rhombohedral CrF6Sr (R-3m) | PBEsol | transverse sound velocity vt of the polycrystalline aggregate: 2.198 km s⁻¹ | elastic Debye temperature θD: 318.1 K
tetragonal Cr2Pt3 (I4/mmm) | r2SCAN (remark: doubtful: it relaxed to a cell whose proportions differ from the given one's by over 8%) | near-Fermi-level density of states (DOS, window half-width ≈ 0.2 eV): 0.968 states/eV per atom | DOS spin polarization near EF: 64.95 % | largest atomic spin magnetic moment: 3.267 μB
CdInBiTe (R3m) | r2SCAN | formation energy: -0.30 eV atom⁻¹
Ba5ZnCd5 (Amm2), +2% biaxial strain in the (001) plane | r2SCAN | near-Fermi-level density of states (DOS, window half-width ≈ 0.4 eV): 0.867 states/eV per atom | strain-induced change in total energy: 3.100 meV/atom | average in-plane stress (tensile positive): 0.707 GPa
K2BiRuO6 (Fm-3m) | r2SCAN | magnetization M: 0.11 μ_B/atom
tetragonal HfIn2Rh4Si (P4/mmm), biaxially strained by +2% in the (001) plane | HSE06 | cell volume per atom: 15.8 Å3/atom
orthorhombic Ga3La2Pd (Fmmm) | PET-OMat-S (machine-learned potential) | lowest Γ-point phonon frequency excluding acoustic modes (imaginary reported as negative): 15.02 1/cm
rhombohedral GaInSb7Ti5 (R3m) | LDA (remark: doubtful: it includes the strain energy of another functional's geometry) | formation energy: -0.01 eV atom⁻¹
rhombohedral HgMnZn3Zr (R3m) | WC | magnetization M: 0.19 μ_B/atom
zincblende GaN (F-43m), +0.8% [110] uniaxial strain | GFN1-xTB (tight binding) | strain-induced change in total energy: 0.375 meV/atom | σ (uniaxial, tension positive): 1.151 GPa
LiHfCoGe (F-43m) | r2SCAN | hole effective mass mh* harmonically averaged over directions: 1.103 m_0 | modulus of rigidity (Hill average): 89.70 GPa | Hill-averaged Young's modulus: 224.7 GPa | second-order elastic constant C11: 244.8 GPa | second-order elastic constant C12: 104.4 GPa
rhombohedral Cu3Mn3Se8 (R-3m), 120° spin structure | r2SCAN | magnetization M: 0.00 μ_B/atom
V6Cr2Mo3In (Immm), at 12 GPa | HSE06 | cell volume per atom: 13.2 Å3/atom
monoclinic CsF4Sb (C2) | PBEsol (remark: doubtful) | hole effective mass mh* harmonically averaged over directions: 4.752 m_0
TaVNi12In2 (I4/mmm) | PET-OMat-S (machine-learned potential) | lowest Γ-point phonon frequency excluding acoustic modes (imaginary reported as negative): 87.76 1/cm
cubic CdF6LiRb2 (Fm-3m), biaxially strained by +1% in the (001) plane | OFR2 | near-Fermi-level density of states (DOS, window half-width ≈ 0.2 eV): 0.745 states/eV per atom
rhombohedral NiRh4 (R-3m) | r2SCAN | cell volume per atom: 13.2 Å3/atom
tetragonal Al5Co2Pt2Rh (P4/mmm) | optB88-vdW | formation energy: -0.83 eV atom⁻¹
pseudobrookite Ga2O5Ti | SevenNet-l3i5 (machine-learned potential) | formation energy: -2.26 eV atom⁻¹
hexagonal AlC3Hf4 (P6_3/mmc), biaxially strained by +1% in the (11-20) plane | r2SCAN | cell volume per atom: 14.7 Å3/atom
monoclinic Cd3Hg2O6Zn (C2/m), C2/m-ordered, unlike-pair fraction 33% | PBEsol | formation energy: -0.85 eV atom⁻¹
tetragonal Ca2FNiO3 (P4/nmm) | PET-OMat-S (machine-learned potential) | lowest Γ-point phonon frequency excluding acoustic modes (imaginary reported as negative): 38.83 1/cm
monoclinic ordered Mg0.8Zn0.2Se0.2Te0.8 (Cm) | PBEsol | elastic Debye temperature θD: 197.4 K
monoclinic NbPtS2Se2 (Pm), at p = 1 GPa | GFN1-xTB (tight binding) (remark: doubtful: it relaxed to a cell whose proportions differ from the given one's by over 8%) | calculated E_gap: 0.00 eV